1. cubic Y2O3 (Ia-3), Ge on Y's site next to a vacancy of O, charge 0, spin 1/2, on the Y site with 6 O at a mean 2.28 Å, about C1 symmetry, nucleus: Y with 5 O at 2.17 to 2.31 Å, 3.71 Å from the atom with the most spin: DD-PBE0 on HSE06 geometries (remark: this charge is never the stable one; the isotropic part lacks core polarization) A_iso(⁸⁹Y) -22.2 MHz, ⁸⁹Y uniaxial hyperfine constant (A∥ − a_iso)/2 -2.73 MHz